First-principles data

bare Ru(0001) surface, surface Ru atom (bonded to H and 9 Ru; level with the adsorbate-free surface's top heavy atom; one of 7 alike) beside the adsorbed product of the step SiH2* → SiH* + H* (earlier: SiH4 dissociates at its bond to H, then the fragment gives H to the face), surface coverage 0.99 nm⁻²
functional: r2SCAN+rVV10
remark: one H had left the Si atom beforehand, which the equation doesn't show; the product may have lower forms
Ru-H bond distance: 1.91 angstrom
shortest Ru-Ru bond distance: 2.58 angstrom
maximum Ru–Ru bond length: 2.71 angstrom